Task: estimate the rev-vdW-DF2 result for C6H6* on Ir(211).
Answer: minimum adsorbate–surface C–Ir distance 2.15 Å and maximum C-C bond length within the adsorbate 1.47 Å

Q: What does rev-vdW-DF2//r2SCAN+rVV10 give for the removal of one surface atom as TiBr4(g) on hydroxylated anatase TiO2(001), with 4.7 terminal OH per nm², after replacing 4.7 OH per nm² by Br (surface area of 1.28 nm² per cell) (remark: not checked against measurements; an upper bound)?
A: The removal energy at the easiest site found, with any ligands taken from the surface is 5.53 eV.

Q: What does r2SCAN with semicore states give for an O atom (bonded to 2 In and 2 Zn at 1.95 to 2.26 Å) in amorphous In-Ga-Zn-O (In:Ga:Zn = 3:2:1) (quenched sample no. 1, free of defects) (remark: such values missed their lab check; a learned potential made the glass; the sign means little, as η is near 1)?
A: The ¹⁷O QCC (C_Q) is -1.01 MHz.

Q: What does PBE0-D3(BJ)//ωB97X-D3(BJ) give for the product-side complex along the gas-phase abstraction path from RuCl4 + SiCl3 to RuCl3 + SiCl4 (doublet state) (remark: not checked against measurements; a ground state's spin is unsure)?
A: The relative enthalpy ΔH at 298 K (isolated reactants taken as zero) is -196.3 kJ/mol.